The (010) surface of GeSnO4 (Cmmm) (13.1 Å film) was studied in HSE06@PBE, where its electron affinity χ equals 6.28 eV.